{"compound": "rhombohedral B2GeHgO6", "space_group": "R-3", "system": "-2.25% (11-20) biaxial strain", "method": "rSCAN", "CBM effective mass [m0]": 0.49}
{"compound": "cadmoselite (CdSe)", "system": "under +4.5% shear between [0001] and [11-20]", "method": "EV93", "CBM effective mass [m0]": 0.12, "experiment": "unstrained CdSe (P63mc): electron mass 0.13 m_e (at Γ)"}